Formula, Symmetry, Functional, Result
UAuSi, No. 187, r2SCAN meta-GGA, largest spin moment within a sphere 2.53 μB
La21Fe8Sn7C12, No. 225, r2SCAN meta-GGA, largest spin moment within a sphere 1.79 μB; best other order less best altermagnet -14 meV per magnetic atom
Mn4O(PO4)2, No. 14, r2SCAN+U, largest spin moment within a sphere 4.21 μB; best other order less best altermagnet -2.0 meV per magnetic atom
KCu2HfBr8, P-1, r2SCAN+U+rVV10, largest spin moment within a sphere 0.26 μB
V2Co2Ir2ZnAl, No. 115, r2SCAN meta-GGA, largest spin moment within a sphere 1.63 μB; mean spin splitting in the top 1 eV of filled states 0.049 eV; mean spin splitting in the bottom 1 eV of empty states 0.039 eV; largest spin polarisation of a current 7 %; best other order less best altermagnet 0.6 meV per magnetic atom
Rb2AgCuBr5, No. 36, r2SCAN+U+rVV10, largest spin moment within a sphere 0.33 μB; best other order less best altermagnet -1.2 meV per magnetic atom
ScMnSi, P-62m, r2SCAN meta-GGA, largest spin moment within a sphere 3.39 μB
MgMnB4, Cmmm, r2SCAN meta-GGA, largest spin moment within a sphere 1.71 μB
C12H12CuN2O6, No. 9, r2SCAN+rVV10, largest spin moment within a sphere 0.66 μB; mean spin splitting in the top 1 eV of filled states 0.001 eV; mean spin splitting in the bottom 1 eV of empty states 0.00 eV; best other order less best altermagnet 0.0 meV per magnetic atom
FeP3O11, C2/c, r2SCAN+U, largest spin moment within a sphere 4.10 μB; mean spin splitting in the top 1 eV of filled states 0.025 eV; mean spin splitting in the bottom 1 eV of empty states 0.011 eV; best other order less best altermagnet 3.1 meV per magnetic atom
Li2Cr2Si4O11, No. 2, r2SCAN+U, largest spin moment within a sphere 3.06 μB
Ca2RuSbO6, P21/c, r2SCAN meta-GGA, largest spin moment within a sphere 0.62 μB; best other order less best altermagnet -1.0 meV per magnetic atom
HfCoSn, P-62m, r2SCAN meta-GGA, largest spin moment within a sphere 1.24 μB; mean spin splitting in the top 1 eV of filled states 0.010 eV; mean spin splitting in the bottom 1 eV of empty states 0.016 eV; largest spin polarisation of a current 0.0 %; best other order less best altermagnet 24 meV per magnetic atom
BaCrTeO6, C2, r2SCAN meta-GGA, largest spin moment within a sphere 1.64 μB
K3NaTc2O8, C2/m, r2SCAN meta-GGA, largest spin moment within a sphere 0.41 μB
Ba2LaCu3O7 (LaBCO), No. 99, r2SCAN meta-GGA, largest spin moment within a sphere 0.61 μB
Y2VGa6, No. 164, r2SCAN meta-GGA, largest spin moment within a sphere 2.08 μB
Zr2Co3Ga, P63/mmc, r2SCAN meta-GGA, largest spin moment within a sphere 1.57 μB
K2Fe(SO4)2·2H2O, No. 2, r2SCAN+U, largest spin moment within a sphere 3.50 μB
ZrMn3Pd12, No. 123, r2SCAN meta-GGA, largest spin moment within a sphere 4.21 μB
Yb2Cu(SO4)2(TeO3)2, P-1, r2SCAN+U, largest spin moment within a sphere 0.94 μB
CoRhIr4, Cmc21, r2SCAN meta-GGA, largest spin moment within a sphere 2.14 μB; best other order less best altermagnet -33 meV per magnetic atom
CuNpO4, No. 14, r2SCAN+U, largest spin moment within a sphere 0.97 μB; mean spin splitting in the top 1 eV of filled states 0.035 eV; mean spin splitting in the bottom 1 eV of empty states 0.038 eV; best other order less best altermagnet 1.3 meV per magnetic atom
NaCl-type cerium monoxide, -, r2SCAN+U, largest spin moment within a sphere 0.93 μB